Calculated properties

tetragonal MgCdPb2As4 (magnesium cadmium lead arsenide) (space group I-4, #82) by HSE06 => volume per atom 29.5 A^3/atom